## fluorinated α-Al2O3(0001) with 15.3 F/nm², ligand transfer F* + HI → I* + HF, which hands I to a top Al atom (originally bonded to 3 O and 3 F), 1.37 nm^2 surface supercell
rev-vdW-DF2//r2SCAN+rVV10 results
remark: r2SCAN+rVV10 missed its lab check on barriers; a lower path may exist
activation energy from the adsorbed state: 3.59 eV
TS energy relative to separated reactants: 3.45 eV
Ea,rev (from an intermediate): 1.77 eV
effective activation energy Ea,eff (largest uphill climb from any state to a later one, desorption included): 3.59 eV

## clean (100)-oriented TiN surface, reaction WCl5 → WCl4* + Cl* at a full inhibitor layer of acetic acid (bound by AcOH → C2H3O2* + ½ H2; 5.6 per nm²), simulation cell cross-section 1.78 nm²
r2SCAN+rVV10 results
remark: not checked against measurements; a higher saddle may lie on the way; the adsorbed precursor is ionized, so this holds only at about one per cell
activation barrier from the adsorbed state: 2.85 eV

## β-Si3N4(0001) with 6.0 NH2 and 6.0 NH per nm², reaction N-H* + SiH3(NiPr2) → N-SiH2(NiPr2)* + H2 (first ligand exchange), 1.50 nm² cell
r2SCAN+rVV10 results
remark: this method missed its lab check on barriers; a higher saddle may lie on the way
activation energy from the adsorbed state: 1.45 eV
ETS relative to the separated reactants: 0.89 eV
reverse activation barrier Ea,r with respect to the adsorbed products: 1.92 eV
maximum rise in energy from any state to a later one on the full reaction and desorption profile: 1.45 eV

## Si(111):H with one H per top Si, etch step (*Si)GeHF2 → *SiH + GeF2(g) (GeF2 leaving), 1.15 nm^2 surface supercell
ωB97M-V//r2SCAN+rVV10 results
remark: r2SCAN+rVV10 missed its lab check on barriers
Ea: 1.97 eV
reverse barrier height referenced to the adsorbed products: 1.68 eV

## amorphous InGaZnO4 surface bearing 6.9 OH groups per nm², reaction O-Sn(iPr)(NMe2)2* + H2O → O-Sn(iPr)(NMe2)(OH)* + HNMe2 (co-reactant's ligand exchange; following O-H* + Sn(iPr)(NMe2)3 → O-Sn(iPr)(NMe2)2* + HNMe2; the grafted Sn is bonded to two O of the surface), periodic surface cell, 1.16 nm²
r2SCAN+rVV10 results
remark: this method missed its lab check on barriers; one patch of a glass that a learned potential made
activation energy from the adsorbed state: 0.71 eV
transition state energy with respect to the isolated reactants: -0.17 eV
Eb,rev referenced to the adsorbed products: 0.51 eV

## OH-functionalized amorphous SiO2 at 4.1 OH/nm², etch step (*O)Si(OH)3 + H2O(g) → *OH + Si(OH)4(g) (H2O breaking the last Si-O back bond, with a neighbouring group of the surface as the proton's relay; once the site has reacted with 2 H2O), Si site with initial Si-O bond lengths of 1.61, 1.61, 1.63 and 1.65 Å, cleavage of the 1.63 Å bond, 1.45 nm² surface cell
rev-vdW-DF2//r2SCAN+rVV10 results
remark: r2SCAN+rVV10 missed its lab check on barriers; one patch of a glass that a learned potential made; one site of one small amorphous model; the surface is metastable, as it has a lower form
activation energy from the adsorbed state: 1.33 eV
barrier height relative to the separated reactants: 0.66 eV
reverse activation barrier with respect to the adsorbed final state: 0.92 eV
largest forward energy span between any two states of the reaction profile, including desorption: 1.44 eV

## hydroxylated (-111) surface of monoclinic HfO2, bearing 2.3 terminal and 2.3 bridging OH groups per square nanometre, reaction O-H* + SiMe2(NMe2)2 → O-SiMe2(NMe2)* + HNMe2 (first ligand exchange), periodic surface cell, 1.31 nm²
ωB97M-V//r2SCAN+rVV10 results
remark: r2SCAN+rVV10 missed its lab check on barriers; a higher saddle may lie on the way; a lower path may exist; the barrier may be largely the molecule's release from another site
activation energy from the adsorbed state: 1.09 eV
transition state energy with respect to the isolated reactants: -0.40 eV
maximum uphill energy along the full pathway through desorption, from any state to any later one: 1.09 eV

## amorphous Ta2O5 with 4.7 OH per nm², reaction C4H12NOSi* + H2O → C4H13NOSi + OH* at a full inhibitor layer of bis(dimethylamino)dimethylsilane (bound by SiMe2(NMe2)2 + H* → SiC4H12N* + C2H7N; 3.1 per nm²), 1.27 nm² cell
optB88-vdW//r2SCAN+rVV10 results
remark: r2SCAN+rVV10 missed its lab check on layers' densities and losses; a lower path may exist; one patch of a glass that a learned potential made; the products lie above the transition state; the slab has a lower form
activation barrier from the adsorbed state: 0.67 eV
TS energy relative to separated reactants: 0.02 eV

## InP(100)-(2×2), ending in P dimers with one H each, etch step *In + *PH + HF(g) + H2O(g) → *In-F + *PH-H + H2O(g) (HF splitting its H-F bond over In and PH, with H2O as the proton's relay), 1.39 nm² cell
RPBE//r2SCAN+rVV10 results
remark: not checked against measurements
activation energy from the adsorbed state: 0.87 eV
TS energy relative to separated reactants: 0.36 eV
reverse barrier height referenced to the adsorbed products: 0.70 eV

## Cl-passivated Ge(111), reaction GeH4(g) + Cl* → H* + GeH3Cl(g) (exchange with a surface group; the two bonds swap partners) at a surface Ge atom, periodic surface cell, 1.25 nm²
rev-vdW-DF2//r2SCAN+rVV10 results
remark: not checked against measurements
activation energy from the adsorbed state: 1.65 eV
transition state energy with respect to the isolated reactants: 1.52 eV
Eb,rev referenced to the adsorbed products: 1.74 eV
maximum uphill energy along the full pathway through desorption, from any state to any later one: 1.65 eV

## otherwise hydrogen-terminated Si(001) 2x1 surface whose outermost substrate layer is Ge, reaction PHC(CH3)3* → PH2* + CH2C(CH3)2(g) (β-hydride elimination; the group's β H atom goes to the P atom that bore the alkyl) at the two atoms of one dimer (Ge-PHC(CH3)3 and Ge-H), periodic surface cell, 2.36 nm²
rev-vdW-DF2//r2SCAN+rVV10 results
remark: not checked against measurements; a lower path may exist
Ea: 2.40 eV
Eb,rev referenced to the adsorbed products: 1.55 eV

## H-covered Si(001)-2×1, with one P atom in the nearest like top site that isn't bonded to the site, reaction H* + H* → H2(g) (recombinative desorption) at the two atoms of one dimer (Si-H and Si-H), no H on P, 2.36 nm² cell
r2SCAN+rVV10 results
remark: this method missed its lab check on barriers
Ea: 2.68 eV
Eb,rev referenced to the adsorbed products: 0.52 eV

## Cu2O(100) with 5.6×10¹⁴ cm⁻² bridging OH (copper native oxide model), reaction O-H* + Ru(EtCp)(dmpd) → O-Ru(dmpd)* + EtCpH (Ru(EtCp)(dmpd) = (2,4-dimethylpentadienyl)(ethylcyclopentadienyl)ruthenium), simulation cell cross-section 1.43 nm²
HSE06-D3(BJ)//r2SCAN+rVV10 results
remark: r2SCAN+rVV10 missed its lab check on barriers; a higher saddle may lie on the way; crowded by its periodic images
activation barrier from the adsorbed state: 2.13 eV

## clean (0001) facet of Ru, reaction [C2F3O2]* + HfCp(NMe2)3 → NMe2* + [C2F3O2]Hf(C5H5)(NMe2)2* (HfCp(NMe2)3 = (cyclopentadienyl)tris(dimethylamido)hafnium) at a full inhibitor layer of CF3COOH (bound by CF3COOH → C2O2F3* + ½ H2; 6.3 per nm²), simulation cell cross-section 1.57 nm²
r2SCAN+rVV10 results
remark: not checked against measurements; a surface atom is drawn up, over an unknown barrier; from a constrained structure, not a true saddle; the adsorbed precursor is ionized, so this holds only at about one per cell
activation barrier from the adsorbed state: 7.98 eV

## 4H-SiC(000-1) with hydrogen surface termination, reaction SiH4(g) + H* → SiH3* + H2(g) (exchange with a surface group; the molecule's Si atom gives one of its own H atoms to the leaving group, and takes the surface's) at a surface C atom, slab area 0.98 nm² per cell
HSE06-D3(BJ)//r2SCAN+rVV10 results
remark: not checked against measurements; a higher saddle may lie on the way; an unconfirmed saddle
activation energy from the adsorbed state: 2.90 eV
ETS relative to the separated reactants: 2.65 eV
reverse activation barrier Ea,r with respect to the adsorbed products: 3.03 eV
maximum rise in energy from any state to a later one on the full reaction and desorption profile: 2.90 eV

## clean (110) facet of Mo, reaction H2 → H* + H*, simulation cell cross-section 1.12 nm²
optB88-vdW//r2SCAN+rVV10 results
remark: r2SCAN+rVV10 missed its lab check on barriers
activation barrier from the adsorbed state: 0.08 eV
TS energy relative to separated reactants: -0.27 eV

## hydroxylated bixbyite Y2O3(111), OH_br density = 3.1 nm⁻² (br = bridging), reaction OH* + aniline → NHPh* + H2O (surface group's replacement), periodic surface cell, 1.94 nm²
ωB97M-V//r2SCAN+rVV10 results
remark: not checked against measurements; a higher saddle may lie on the way; the product isn't quite the equation's
activation energy from the adsorbed state: 0.88 eV
transition state energy with respect to the isolated reactants: -0.59 eV
reverse reaction barrier measured from an intermediate: 0.21 eV
maximum uphill energy along the full pathway through desorption, from any state to any later one: 2.19 eV

## clean (110) facet of W, reaction CH3O3S* + H2 → MeSO3H + H* at a full inhibitor layer of methanesulfonic acid (bound by MeSO3H → CH3SO3* + ½ H2; 6.1 per nm²), simulation cell cross-section 1.48 nm²
r2SCAN+rVV10 results
remark: this method missed its lab check on layers' densities and losses; a higher saddle may lie on the way
activation barrier from the adsorbed state: 1.09 eV
TS energy relative to separated reactants: 1.01 eV